* FeMn (Pm-3m): DFT-r2SCAN mean Fermi velocity 3.037 10⁵ m/s, spin polarisation near the Fermi level -80.13 %, largest spin moment on one atom 3.469 μB
* hcp cobalt metal (P6<sub>3</sub>/mmc): PBE+D2 (remark: doubtful) mean Fermi velocity 3.535 10⁵ m/s